a single iron adatom at an A-type step, with its square microfacet, on Zn(0001) was studied in r2SCAN+rVV10 (remark: the adatom is metastable, as it's lower once it enters or rearranges the surface), where its distance to the closest Zn atom at the foot of the step equals 2.41 angstrom, its adatom Bader charge at the step's foot equals 0.21 e and its Hirshfeld local magnetic moment magnitude at the bottom of the step equals 3.15 μB.